Simulation summary

Nb₁₀C₇ in C2/m, neutral Nb vacancy (V_{Nb}), Wyckoff 8j, x = 0.25, y = 0.1, z = 0.24, niobium-rich growth by r2SCAN meta-GGA -> unrelaxed defect formation energy 4.25 eV, total magnetic moment change ΔM 0.0 μB
YCo₂B₂ in I4/mmm, neutral B vacancy (V_{B}), boron-rich environment by r2SCAN meta-GGA -> unrelaxed defect formation energy 2.77 eV, total magnetic moment change ΔM 0.0 μB